Within r²SCAN, Nb₂FeIr₅ in Amm2, orthorhombic is found to have a ρ of 17 g/cc. BaLaPt₈B₂ in P6/mmm, hexagonal was studied in r²SCAN (remark: metallic, and in good metals electrons carry most of the heat), where its ratio of bulk to shear moduli (K/G) equals 2.88, its longitudinal elastic wave velocity (v_l) equals 4.12 km s⁻¹, its transverse speed of sound equals 2.01 km s⁻¹, its average sound speed v_avg equals 2.26 km s⁻¹, its Debye temperature θ_D equals 261 K and its minimum lattice contribution to the thermal conductivity equals 0.68 W/(m·K).